Computed values

Crystal	Space group	Case	Method	Remark	Result
rubidium tetrafluoroaluminate (RbAlF₄)	P4/mbm, No. 127	p-type transport	HSE06 with spin–orbit coupling	-	Seebeck coefficient at 600 K (doping 1e+18 per cm³) 861 μV/K; Seebeck coefficient at 600 K (doping 1e+19 per cm³) 662 μV/K; Seebeck coefficient at 600 K (doping 1e+20 per cm³) 464 μV/K; Seebeck coefficient at 600 K (doping 1e+21 per cm³) 268 μV/K
SrBiCuSe3	P21/m	electrons	r²SCAN with spin–orbit coupling	The undoped crystal's own electrons and holes change the coefficient by 10 μV/K or more up to 10¹⁹ per cm³ at 600 K and up to 10²⁰ at 900 K, and the second set's often at heavier doping and lower temperature too. Those values hang on the gap, and on giving electrons and holes the same relaxation time. r2SCAN usually makes a gap too narrow. HSE06 gives these bands a gap of 0.93 eV	Seebeck coefficient at 600 K (doping 1e+18 per cm³) -170 μV/K; Seebeck coefficient at 600 K (doping 1e+19 per cm³) -262 μV/K; Seebeck coefficient at 600 K (doping 1e+20 per cm³) -152 μV/K; Seebeck coefficient at 600 K (doping 1e+21 per cm³) -33 μV/K
Bi2GeTe4	R-3m	electrons	HSE06 with spin–orbit coupling	-	Seebeck coefficient at 600 K (doping 1e+18 per cm³) 20 μV/K; Seebeck coefficient at 600 K (doping 1e+19 per cm³) -115 μV/K; Seebeck coefficient at 600 K (doping 1e+20 per cm³) -100 μV/K
Li2BeH4	P21/c	electrons	HSE06 with spin–orbit coupling	-	Seebeck coefficient at 600 K (doping 1e+18 per cm³) -548 μV/K; Seebeck coefficient at 600 K (doping 1e+19 per cm³) -351 μV/K; Seebeck coefficient at 600 K (doping 1e+20 per cm³) -170 μV/K; Seebeck coefficient at 600 K (doping 1e+21 per cm³) -50 μV/K
Cu3Ta7O19	P63/m	holes	r²SCAN with spin–orbit coupling	The undoped crystal's own electrons and holes change the coefficient by 10 μV/K or more up to 10¹⁸ per cm³ at 900 K, and the second set's often at heavier doping and lower temperature too. Those values hang on the gap, and on giving electrons and holes the same relaxation time. r2SCAN usually makes a gap too narrow. In the DFT code and without spin-orbit coupling, HSE06 gives these bands a gap of 2.45 eV	Seebeck coefficient at 600 K (doping 1e+18 per cm³) 771 μV/K; Seebeck coefficient at 600 K (doping 1e+19 per cm³) 573 μV/K; Seebeck coefficient at 600 K (doping 1e+20 per cm³) 375 μV/K; Seebeck coefficient at 600 K (doping 1e+21 per cm³) 183 μV/K
La₃AuO₆	P2/m, No. 10	p-type transport	HSE06 with spin–orbit coupling	-	Seebeck coefficient at 600 K (doping 1e+18 per cm³) 745 μV/K; Seebeck coefficient at 600 K (doping 1e+19 per cm³) 546 μV/K; Seebeck coefficient at 600 K (doping 1e+20 per cm³) 349 μV/K; Seebeck coefficient at 600 K (doping 1e+21 per cm³) 156 μV/K
cubic lead scandium tantalate	Fm-3m, No. 225	p-type transport	r²SCAN with spin–orbit coupling	-	Seebeck coefficient at 600 K (doping 1e+18 per cm³) 721 μV/K; Seebeck coefficient at 600 K (doping 1e+19 per cm³) 524 μV/K; Seebeck coefficient at 600 K (doping 1e+20 per cm³) 336 μV/K; Seebeck coefficient at 600 K (doping 1e+21 per cm³) 189 μV/K
Sr2Zn2O2SeS	P3m1	electrons	HSE06 with spin–orbit coupling	-	Seebeck coefficient at 600 K (doping 1e+18 per cm³) -422 μV/K; Seebeck coefficient at 600 K (doping 1e+19 per cm³) -231 μV/K; Seebeck coefficient at 600 K (doping 1e+20 per cm³) -83 μV/K
MgPtO3	R3c	electrons	r²SCAN with spin–orbit coupling	The undoped crystal's own electrons and holes change the coefficient by 10 μV/K or more up to 10¹⁸ per cm³ at 900 K, and the second set's often at heavier doping and lower temperature too. Those values hang on the gap, and on giving electrons and holes the same relaxation time. r2SCAN usually makes a gap too narrow. HSE06 gives these bands a gap of 2.71 eV	Seebeck coefficient at 600 K (doping 1e+18 per cm³) -796 μV/K; Seebeck coefficient at 600 K (doping 1e+19 per cm³) -598 μV/K; Seebeck coefficient at 600 K (doping 1e+20 per cm³) -400 μV/K; Seebeck coefficient at 600 K (doping 1e+21 per cm³) -206 μV/K
ferroelectric tin thiohypodiphosphate	-	p-type transport	r²SCAN with spin–orbit coupling	-	Seebeck coefficient at 600 K (doping 1e+18 per cm³) 719 μV/K; Seebeck coefficient at 600 K (doping 1e+19 per cm³) 521 μV/K; Seebeck coefficient at 600 K (doping 1e+20 per cm³) 324 μV/K; Seebeck coefficient at 600 K (doping 1e+21 per cm³) 133 μV/K
CdAsP	I212121	electrons	r²SCAN with spin–orbit coupling	The undoped crystal's own electrons and holes change the coefficient by 10 μV/K or more up to 10¹⁸ per cm³ at 900 K, and the second set's often at heavier doping and lower temperature too. Those values hang on the gap, and on giving electrons and holes the same relaxation time. r2SCAN usually makes a gap too narrow. HSE06 gives these bands a gap of 1.16 eV	Seebeck coefficient at 600 K (doping 1e+18 per cm³) -483 μV/K; Seebeck coefficient at 600 K (doping 1e+19 per cm³) -290 μV/K; Seebeck coefficient at 600 K (doping 1e+20 per cm³) -128 μV/K
PtIn₆Ga₂O₈	Fm-3m, No. 225	conduction electrons	HSE06 with spin–orbit coupling	-	Seebeck coefficient at 600 K (doping 1e+18 per cm³) -354 μV/K; Seebeck coefficient at 600 K (doping 1e+19 per cm³) -172 μV/K; Seebeck coefficient at 600 K (doping 1e+20 per cm³) -54 μV/K
SbO2F	Cc	electrons	HSE06 with spin–orbit coupling	-	Seebeck coefficient at 600 K (doping 1e+18 per cm³) -485 μV/K; Seebeck coefficient at 600 K (doping 1e+19 per cm³) -290 μV/K; Seebeck coefficient at 600 K (doping 1e+20 per cm³) -119 μV/K
OsGe2	C2/m	holes	HSE06 with spin–orbit coupling	-	Seebeck coefficient at 600 K (doping 1e+18 per cm³) 110 μV/K; Seebeck coefficient at 600 K (doping 1e+19 per cm³) 193 μV/K; Seebeck coefficient at 600 K (doping 1e+20 per cm³) 219 μV/K; Seebeck coefficient at 600 K (doping 1e+21 per cm³) 81 μV/K
YBiO₄	I4₁/a, No. 88	conduction electrons	HSE06 with spin–orbit coupling	-	Seebeck coefficient at 600 K (doping 1e+18 per cm³) -471 μV/K; Seebeck coefficient at 600 K (doping 1e+19 per cm³) -276 μV/K; Seebeck coefficient at 600 K (doping 1e+20 per cm³) -110 μV/K
Zr₃Ni₂Pd₂Sb₄	Pm, No. 6	p-type transport	r²SCAN with spin–orbit coupling	The undoped crystal's own electrons and holes change the coefficient by 10 μV/K or more up to 10²¹ per cm³ at 300 K, up to 10²¹ at 600 K and up to 10²¹ at 900 K, and the second set's often at heavier doping and lower temperature too. Those values, of which some even have their sign reversed, hang on the overlap, and on giving electrons and holes the same relaxation time. HSE06 gives these bands no gap	Seebeck coefficient at 600 K (doping 1e+18 per cm³) -30 μV/K; Seebeck coefficient at 600 K (doping 1e+19 per cm³) -30 μV/K; Seebeck coefficient at 600 K (doping 1e+20 per cm³) -29 μV/K; Seebeck coefficient at 600 K (doping 1e+21 per cm³) -11 μV/K